DFT results

Formula; Symmetry; System; Functional; Remark; Result
PtPd3Ni2Si3; Amm2; -2% uniaxial strain along [001]; DFT (PBEsol); -; "N(E) within ~0.2 eV of E_F 0.219 states/eV per atom; strain energy per atom 2.725 meV atom⁻¹; σ (uniaxial, tension positive) -3.056 GPa"
PtAgCu₂; Pmm2, #25; -; DFT (r2SCAN); -; "N(E) within ~0.2 eV of E_F 0.324 states/eV per atom; average electron speed at the Fermi level 7.332 10⁵ m/s"
Ni4SiGe3; Pm; +2.4% shear strain between [001] and [100]; WC; -; N(E) within ~0.2 eV of E_F 0.285 states/eV per atom
Ca3BaS; Pm-3m; -; WC; -; N(E) within ~0.2 eV of E_F 1.041 states/eV per atom
CrMoN₂; P6₃/mmc, #194; under biaxial strain of +3.6% in the (0001) plane, other dimensions fixed; DFT (PBE); -; "N(E) within ~0.2 eV of E_F 0.725 states/eV per atom; strain energy per atom 54.19 meV atom⁻¹; avg. in-plane stress (+ = tension) 23.21 GPa"
CuIn; Pm-3m; -; DFT-LDA; -; "N(E) within ~0.2 eV of E_F 0.386 states/eV per atom; average electron speed at the Fermi level 11.30 10⁵ m/s"
YPbPS; P4/mmm, #123; -; DFT (PBEsol); -; N(E) within ~0.2 eV of E_F 0.057 states/eV per atom
Nb₃N₂; R3̄m, #166; -; DFT-LDA; -; N(E) within ~0.2 eV of E_F 0.448 states/eV per atom
L12 Pt₃Sn; Pm3̄m, #221; under 4 GPa; DFT (PBE); -; "N(E) within ~0.2 eV of E_F 0.295 states/eV per atom; average electron speed at the Fermi level 3.057 10⁵ m/s; isotropically averaged Drude plasma energy 2.299 eV; mean ρ_0 × λ over crystal directions 31.30 10⁻¹⁶ Ω m²"
Ti₂SiGe; P2/m, #10; uniaxial strain ∥ [100]: -2.4%; DFT (PBEsol); -; "N(E) within ~0.2 eV of E_F 0.548 states/eV per atom; strain energy per atom 4.750 meV atom⁻¹; σ (uniaxial, tension positive) -4.063 GPa"
Cs₂LiAsBr₆; P4/mmm, #123; -; revTPSS; doubtful; N(E) within ~0.2 eV of E_F 0.154 states/eV per atom
Zr₄CoAg; I422, #97; -; rev-vdW-DF2; -; N(E) within ~0.2 eV of E_F 1.293 states/eV per atom